Simulation summary

Q: What does RPBE//r2SCAN+rVV10 give for the etch step (*O)SiF3 + COF2(g) → *OCOF + SiF4(g) (COF2 breaking the last Si-O back bond; once the site has reacted with 2 HF) on α-cristobalite SiO₂(101) slab terminated by 4.9 single Si–OH groups per nm² of surface (simulation cell of 1.63 nm²) (remark: r2SCAN+rVV10 missed its lab check on barriers)?
A: The activation energy Ea with respect to the adsorbed reactant state is 3.62 eV, the ΔETS vs. isolated reactants is 3.71 eV, the reverse barrier from the adsorbed products is 3.78 eV and the maximum energy increase from any state to any later state along the reaction path, counting desorption is 3.71 eV.

Q: What does CCSD(T)//ωB97X-D3(BJ) give for gas-phase OH⁺ formation via e⁻ + HfCl₂(OH) → HfCl₂ + OH⁺ + 2e⁻ (remark: not checked against measurements; spin-contaminated)?
A: The 0 K thermochemical limit for the reaction is 18.58 eV.

Q: What does transition-state theory on optB88-vdW//r2SCAN+rVV10 give for the reaction MoO2Cl2 → MoO2Cl2* (between the inhibitors) at a full inhibitor layer of ethanol (bound by EtOH → C2H5O* + ½ H2; 5.9 per nm²) on clean (110) facet of Mo (surface cell area 1.54 nm², p = 10 Pa) (remark: not checked against measurements; from a constrained structure, not a true saddle; the adsorbed precursor is ionized, so this holds only at about one per cell; the inhibitors move aside, over an unknown barrier; the top may be a constrained point on the way into the layer; with estimated vibrations)?
A: The log10(net TOF / s⁻¹) at 250 °C, without competing reactions is 4.2, the log10(net TOF / s⁻¹) at 400 °C, without competing reactions is 4.1 and the log10(net TOF / s⁻¹) at 550 °C, without competing reactions is 1.8.

Q: What does HSE06 on r2SCAN geometries give for an O atom (bonded to 1 In, 1 Ga and 1 Zn; 3.68 Å from the defect) at interstitial H (charge -1; as a hydroxyl; nearest metals Zn at 2.5 Å, In at 2.7 Å, Zn at 2.7 Å, Ga at 3.0 Å and Zn at 3.2 Å) in reduced-density amorphous InGaZnO₄ (ρ = 5.24 g cm⁻³) (remark: such values missed their lab check; a learned potential made the glass; metals trap two of the electrons, and in HSE06 such forms are almost never as stable as charge +1; includes a lasting rearrangement of the glass)?
A: The NQCC C_Q for ¹⁷O is 5.17 MHz.

Task: estimate the transition-state theory on HSE06-D3(BJ)//r2SCAN+rVV10 result for RuO4 adsorbed on a full inhibitor layer of butyltrihydroxysilane (bound by Si(nBu)(OH)3 + NH2* → SiC4H11O3* + NH3; 3.4 per nm²), less one molecule per cell, on amorphous Si3N4 with 4.3 NH2 and 4.3 NH per nm² (1.16 nm² cell, gas at 10 Pa) (remark: not checked against measurements; one patch of a glass that a learned potential made; the reference layer relaxed to a lower form; the slab has a lower form; with estimated vibrations).
Answer: log10 of the fractional coverage of physisorbed or chemisorbed intact molecules in equilibrium with the gas at 250 °C, not counting reactions -4.4

Task: estimate the PBE0-D3(BJ) result for gaseous AlF2.
Answer: molecular dipole moment 1.82 D, energy of the highest occupied molecular orbital -7.08 eV, calculated HOMO–LUMO gap 3.69 eV, zero point energy 11.2 kJ/mol, standard entropy S° at 298 K 266 J/(mol K) and strongest IR band position (harmonic) 897 cm⁻¹

Task: estimate the LC-ωPBE-D3(BJ)/SMD//B3LYP-D4 result for Si–N bond cleavage by H₃PO₄ together with H₃O⁺ in the silicon nitride cluster model SiF₃-N(SiH₃)₂ in aqueous solution (extra explicit H2O: 3, etchant: 1 mol/L, preassociated, mechanism: associative) (remark: this method missed its lab check; ωB97M-V's Si-N barriers are far below those from measured etch rates).
Answer: ΔG‡ at 25 °C (maximum rise in G from the reactants or any prior minimum) 31.4 kJ/mol and log10 of the reaction rate per bond in 1/s from the Eyring equation at 25 °C with the preassociated etchant complex at 1 M 7.3

Q: What does PBEsol + a Boltzmann size-effect model give for half-Heusler MgPtSb (F4̄3m) (monocrystalline, zero surface specularity, mean over crystallographic orientations) (remark: not checked against measurements; its bulk resistivity comes from a calculation that missed its lab check)?
A: The electrical resistivity as a 5 nm thin film at 295 K is 22.8 uOhm cm, the electrical resistivity as a 10 nm thin film at 295 K is 17.4 uOhm cm, the electrical resistivity as a 20 nm thin film at 295 K is 14.5 uOhm cm and the electrical resistivity as a 50 nm thin film at 295 K is 12.8 uOhm cm.